r2SCAN on HSE06 geometries run on sapphire (alumina), iridium-for-aluminum substitution (Ir_Al), charge +2, spin 1, about C1 symmetry, nucleus: O with 3 Al at 1.88 to 2.04 Å and 1 Ir at 1.95 Å, 1.95 Å from the atom with the most spin finished: spin density integrated over the atom's Voronoi cell = 0.090 electrons
LAK + Landauer transport run on W substituting for Al at the Σ7 (321)[-111] symmetric tilt grain boundary in CsCl-type NiAl, 3.26 solute atoms per nm² (remark: the same calculation in r2SCAN missed its lab check on pure metals' clean boundaries; may not be converged) finished: increase in resistance-area product over the clean boundary = 0.584 fΩ m², resistance–area product (RA) = 1.37 fΩ m², average reflection probability R = 58.9 %, area-normalised Landauer conductance, G/A = 0.4287 ×10¹⁵ S/m²